Computed values

TiRh5Ga4 in P4/mmm / HISS / density of states within about 0.2 eV of the Fermi level 0.174 states/eV per atom
cubic BaF₂(110) surface, 8.7 Å film / LDA (VWN) (remark: doubtful: it includes the strain energy of another functional's geometry) / surface energy 0.52 J/m² [expt.: BaF2 (fluorite, Fm-3m): surface energy = 0.28 J/m² (controlled cleavage)]
tetragonal Ce₂Pd₂In(100) surface in P4/mbm, No. 127, 7.7 Å film / PBEsol / net moment 0.35 μB per atom
hexagonal BaPdP in P-6m2, No. 187, Baᵢ×, 24-atom cell, from the pure elements / rev-vdW-DF2 (remark: doubtful: it includes the strain energy of another functional's geometry) / defect formation energy 3.38 eV
orthorhombic SrLaAgSTe₂(010) surface in Cmcm, No. 63, 7.2 Å film / r2SCAN / ionization potential 4.33 eV
ZrPtIn in F-43m, neutral In vacancy, 24-atom cell, from the pure elements / HSE06 (remark: doubtful: it includes the strain energy of another functional's geometry) / defect formation energy 2.56 eV
Hf₂PtSe₃Te₃, 2D slab / HISS+SOC / computed widest gap near the Fermi level 0.878 eV / computed gap between filled and empty levels 0.878 eV
tetragonal TiV₃(100) surface in P4/nmm, No. 129, 6.0 Å film / PBEsol / surface energy 2.55 J/m²
tetragonal MnFeAl(110) surface in I4mm, No. 107, 9.4 Å film / HSE12 / density of states within about 0.2 eV of the Fermi level 0.166 states/eV per atom / spin polarisation near the Fermi level 70.86 % / largest spin moment on one atom 3.683 μB
tetragonal BaRu₂BP in I4mm, No. 107, Bᵢ×, 25-atom cell / PBEsol / density of states within about 0.4 eV of the Fermi level 0.497 states/eV per atom
tetragonal YSc₂Pd₃(110) surface in P4/mmm, No. 123, 9.4 Å film / HSE06 (remark: doubtful: it includes the strain energy of another functional's geometry) / surface energy 1.13 J/m²
monoclinic Al₄As₃Sb in Cm, No. 8, Ga_Al (site 3 of 6), 1 in 24 / HSE06 / computed widest gap near the Fermi level 1.614 eV / computed gap between filled and empty levels 1.614 eV